Computed values

Calculations on an O atom (neighbours Ga at 1.87 Å (which has 4 O), Ga at 1.88 Å (4 O), In at 2.20 Å (5 O)) in amorphous InGaZnO4 of low density (5.24 g/cm³) (defect-free, quenched sample 8, 1 eV broadening, energy scale calibrated to ZnO's measured peak) with r2SCAN with half a core hole (remark: such values missed their lab check; a learned potential made the glass) yield an oxygen K-edge XAS onset (0.25 Mb cross-section threshold) of 532.08 eV, a normalized first moment of the O K-edge XAS spectrum over 528–548 eV of 538.80 eV, an E<sub>peak</sub> (O K-edge XAS, peak 1 of 3) of 535.2 eV, a hν at the 2nd of 3 O K-edge absorption maxima of 538.2 eV and an energy of the 3rd of 3 absorption maxima at the oxygen K edge of 546.0 eV. With r2SCAN with a full core hole, we obtain for an O atom (of a hydroxyl; neighbours Ga at 1.94 Å (which has 5 O), Ga at 2.01 Å (5 O); H at 0.983 Å; 0.98 Å from the defect) at interstitial H (charge +1; as a hydroxyl; nearest metals Ga at 2.4 Å, Ga at 2.5 Å, Zn at 2.8 Å, Zn at 2.9 Å and Zn at 3.3 Å) in a-GaZnO (Ga:Zn = 2:1) (1 eV broadening, energy scale calibrated to ZnO's measured peak) (remark: such values missed their lab check; a learned potential made the glass; includes a lasting rearrangement of the glass) an oxygen K-edge XAS onset (0.25 Mb cross-section threshold) of 533.96 eV, a normalized first moment of the O K-edge XAS spectrum over 528–548 eV of 539.44 eV and an O K-edge NEXAFS peak energy (sole peak) of 537.7 eV. Calculations on an O atom (neighbours Ga at 1.89 Å (which has 5 O), Zn at 2.12 Å (5 O), In at 2.24 Å (6 O), In at 2.33 Å (6 O)) in amorphous In-Ga-Zn oxide (In:Ga:Zn = 2:3:1) (defect-free, quenched sample 3, 1 eV broadening, energy scale calibrated to ZnO's measured peak) with LAK with a full core hole on r2SCAN geometries (remark: such values missed their lab check; a learned potential made the glass) yield an oxygen K-edge XAS onset (0.25 Mb cross-section threshold) of 531.79 eV, a normalized first moment of the O K-edge XAS spectrum over 528–548 eV of 538.30 eV, an E<sub>peak</sub> (O K-edge XAS, peak 1 of 2) of 533.2 eV and a hν at the 2nd of 2 O K-edge absorption maxima of 538.4 eV. With LAK with a full core hole on r2SCAN geometries, we obtain for an O atom (neighbours Zn at 1.93 Å (which has 4 O), Zn at 1.99 Å (4 O), In at 2.07 Å (6 O)) in a-InZnO (In:Zn = 5:1) (defect-free, quenched sample 2, 1 eV broadening, energy scale calibrated to ZnO's measured peak) (remark: such values missed their lab check; a learned potential made the glass) an oxygen K-edge XAS onset (0.25 Mb cross-section threshold) of 531.16 eV, a normalized first moment of the O K-edge XAS spectrum over 528–548 eV of 538.20 eV, an E<sub>peak</sub> (O K-edge XAS, peak 1 of 5) of 533.6 eV, a hν at the 2nd of 5 O K-edge absorption maxima of 535.4 eV, an energy of the 3rd of 5 absorption maxima at the oxygen K edge of 539.6 eV and an energy of the 4th of 5 peaks in the oxygen K-edge X-ray absorption spectrum of 543.5 eV.